GGA-PBEsol gives monoclinic Cd3S2Se (space group P2/m) (biaxially strained by -2.4% in the (001) plane) a volume of 20.1 A^3/atom.
GGA-PBEsol gives RbTlPtI6 (space group F-43m) a volume of 36.9 A^3/atom.
MACE-MPA-0 (machine-learned potential) predicts that tetragonal ordered Sn0.125Ge0.875 (space group I-42m) has a volume of 24.7 A^3/atom.
GFN1-xTB (tight binding) predicts that monoclinic ordered Ga0.75Al0.25N (space group Cm) (uniaxial [001] strain of -3%) has a volume of 12.6 A^3/atom.
rev-vdW-DF2 gives monoclinic CrNiAs2Se6 (space group C2) a volume of 22.0 A^3/atom.
GGA-PBE predicts that AlSbO4 (space group P3121) (at 1.5 GPa) has a volume of 15.4 A^3/atom.
PBE+U gives CoB2SnO6 (space group R-3) a volume of 10.0 A^3/atom.
GGA-PBEsol predicts that rhombohedral Hg2PH (space group R3m) has a volume of 19.9 A^3/atom.
GGA-PBEsol gives orthorhombic ordered Rb0.5Na0.5LiO (space group Pmn21) (uniaxial [001] strain of +1.2%) a volume of 15.9 A^3/atom.
SevenNet-l3i5 (machine-learned potential) predicts that Li2Hg2Sn2Sb3As (space group Fmm2) has a volume of 29.4 A^3/atom.
r²SCAN predicts that rock salt calcium selenide (space group Fm-3m) has a volume of 26.2 A^3/atom.
GGA-PBEsol predicts that CdHgSe2 (space group P4/mmm) has a volume of 22.6 A^3/atom.